Calculated properties

Task: estimate the PBE+D3(BJ) result for a neutral Se-on-S antisite (site 2 of 7) in W3NbS7Se (P3m1) (36-atom simulation cell).
Answer: mean outward shift of the defect site's first shell of neighbours 0.038 Å and largest shift of a host atom 0.043 Å

Task: estimate the PBE+D3(BJ) result for a Sb-on-Se substitution in CdSeO3 (cadmium selenite) (Pnma) (25% Sb doping).
Answer: calculated widest gap near the Fermi level 2.016 eV and calculated gap between filled and empty levels 0.326 eV

Q: What does DFT-PBEsol give for VTa3O8 (C222) (remark: doubtful)?
A: The density is 8.786 g/cm³, the mean distance to the nearest neighbour is 1.974 Å, the lattice constant a is 5.614 Å, the lattice constant b is 8.658 Å, the lattice constant c is 5.614 Å and the mean distance from Ta to its 6 nearest neighbours is 2.020 Å.

Q: What does PBE+D3 give for the (0001) surface of GaAlO3 (R-3) (8.9 Å film) (remark: doubtful: it includes the strain energy of another functional's geometry)?
A: The surface energy is 1.67 J/m2.